First-principles data

At the rVV10 level, Ti$_3$Se$_5$Te (#156) (on the lattice of Zr3Se5Te) shows a softest optical mode frequency at q = 0 (negative if unstable) of -63.84 cm⁻¹.
At the PBEsol0 level, Cs$_2$MoOF$_5$ (#107) (-3.6% biaxial strain in the (001) plane) shows a softest optical mode frequency at q = 0 (negative if unstable) of 42.97 cm⁻¹.
At the DFT-HSE06 level, Zr$_2$Fe$_2$Al (#71) (-1.5% uniaxial strain along [100]) shows a N(E) within ~0.2 eV of E$_F$ of 0.444 states/eV per atom, a strain-induced change in total energy of 1.817 meV atom⁻¹ and a σ (uniaxial, tension positive) of -2.494 GPa.
At the DFT-PBEsol level, NaLi$_2$N$_9$ (#12) shows a crystal density of 1.901 g/cm3, a mean nearest-neighbour distance of 1.456 Å, a lattice constant a of 5.790 Å, a unit-cell edge length b of 10.23 Å, a cell length c of 5.025 Å and a β angle of the conventional unit cell of 107.0 deg.
At the r2SCAN+D3(BJ) level, Li2TiI6 (R-3) shows a theoretical direct band gap of 1.024 eV.
At the DFT-r2SCAN level, BAl$_2$N$_3$ (#9) (remark: without LO-TO splitting) shows a maximum zone-center phonon frequency (no LO-TO splitting) of 864 cm⁻¹.
At the DFT-HSE06 level, Ga3AlAsSb3 (P3m1) (-1% uniaxial strain along [11-20]) shows a volume per atom of 27.4 Å^3/atom.
According to TASK, Li2CdSnTe4 (I-42m) has a theoretical bandgap of 1.70 eV.
According to DFT-PBEsol, KTlH2Cl4 (I422) has a softest optical mode frequency at q = 0 (negative if unstable) of 39.87 cm⁻¹, an average high-frequency dielectric constant of 3.265, an isotropically averaged refractive index n(λ → ∞) of 1.807 and a birefringence (n$_e$ − n$_o$) of -0.112.
According to DFT-PBEsol, Ti$_2$GaC (#160) has a bulk modulus B of 149 GPa.
At the PET-MAD-S 1.6 (machine-learned potential) level, NbAu (#67) shows a volume per atom of 17.8 Å^3/atom.
At the DFT-r2SCAN level, MgYAuGa (#216) (+2% uniaxial strain along [110], other dimensions held) shows a Fermi-surface average of v$_F$ of 8.766 10⁵ m/s, a strain-induced change in total energy of 3.133 meV atom⁻¹ and a σ (uniaxial, tension positive) of 2.379 GPa.
According to DFT-r2SCAN, Rh2Zr3Cd (Fmmm) (on the lattice of Rh2CdIn3) has a softest optical mode frequency at q = 0 (negative if unstable) of -86.45 cm⁻¹.
At the PET-OMat-S (machine-learned potential) level, Be$_2$Hg$_2$Zn$_3$Te$_7$ (#160) shows a ΔH$_f$ of -0.30 eV atom⁻¹.
According to DFT-r2SCAN, LaZrPd$_2$Sb$_2$ (#164) has a softest optical mode frequency at q = 0 (negative if unstable) of 38.71 cm⁻¹.
According to DFT-r2SCAN, Sr₂CdMoO₆ (I4/m, No. 87) has a ΔH$_f$ of -2.50 eV atom⁻¹.
According to PET-OMAD-S (machine-learned potential), TiNbC (#160) has a ΔH$_f$ of -0.64 eV atom⁻¹.
At the PET-OMat-S (machine-learned potential) level, NiAs-type MgSe (P63/mmc) shows a lattice thermal conductivity at 300 K, averaged over x, y and z of 4.069 W/(m·K), an in-plane (⊥ c) lattice thermal conductivity at 300 K of 3.531 W/(m·K), a lattice thermal conductivity parallel to c (300 K) of 5.146 W/(m·K) and a mean phonon thermal conductivity κ$_{ph}$ at 300 K, excluding phonon-isotope scattering of 4.166 W/(m·K).
At the PBEsol+D3(BJ) level, KAuSe2 (P4/mbm) shows a theoretical bandgap of 0.82 eV.
At the DFT (LDA) level, LaRu$_2$Ge$_2$ (#139) shows a volume per atom of 18.1 Å^3/atom.
In the lab, BeO (bromellite, P63mc) at ambient pressure shows a highest zone-centre phonon of 1097 cm⁻¹ (Raman). According to DFT-r2SCAN, BeO (#223) (at 15 GPa) (remark: without LO-TO splitting) has a maximum zone-center phonon frequency (no LO-TO splitting) of 1120 cm⁻¹.
At the HISS level, ordered BaGa$_{0.5}$Al$_{0.5}$ (#160) (remark: without LO-TO splitting) shows a maximum zone-center phonon frequency (no LO-TO splitting) of 306 cm⁻¹.
According to MACE-MPA-0 (machine-learned potential), Ni2AuSn2 (P3m1) (at 9 GPa) has a volume per atom of 16.3 Å^3/atom.
According to DFT-HSE06, MgZnRh$_2$N$_2$ (#123) has a softest optical mode frequency at q = 0 (negative if unstable) of 44.54 cm⁻¹.
According to DFT-PBEsol, Ba2LiO2Br (R-3m) has a volume per atom of 24.9 Å^3/atom.
At the SevenNet-0 (machine-learned potential) level, Ba$_2$TaO$_4$ (#139) shows a softest optical mode frequency at q = 0 (negative if unstable) of 76.24 cm⁻¹.
At the DFT-PBEsol level, In6GaP4As3 (R3m) (remark: without LO-TO splitting) shows a maximum zone-center phonon frequency (no LO-TO splitting) of 326 cm⁻¹.
At the DFT-r2SCAN level, ordered Hf$_{0.75}$Zr$_{0.25}$C (#187) shows a N(E) within ~0.2 eV of E$_F$ of 0.148 states/eV per atom.
At the DFT-PBEsol level, FrRbK$_2$OI$_2$ (#107) (remark: doubtful) shows a hole eff. mass (directional harmonic avg.) of 1.869 m0.
At the DFT-PBEsol level, SrPd$_2$Au$_4$ (#139) shows a second-order elastic constant C$_{33}$ of 216.3 GPa, a second-order elastic constant C$_{44}$ of 33.19 GPa, a Hill-averaged Poisson ratio of 0.360, a v$_L$ (polycrystal) of 3.609 km s⁻¹, a transverse acoustic velocity v$_T$ in polycrystalline form of 1.688 km s⁻¹ and a Debye temperature (elastic) of 213.6 K.
According to DFT-r2SCAN, In$_3$BiSb$_4$O$_{12}$ (#1) has a hole eff. mass (directional harmonic avg.) of 1.598 m0 and a Γ-point frequency of the computational cell's topmost phonon branch of 712.4 cm⁻¹.
According to DFT-r2SCAN, CdIn$_3$Ga$_8$ (#115) (remark: doubtful: the cell and its end members may not have kept one structure) has an energy of mixing ΔE$_{mix}$ (reference states: InGa$_2$ and CdGa$_2$, both in space group Fd$\bar{3}$m) of 7.158 meV atom⁻¹.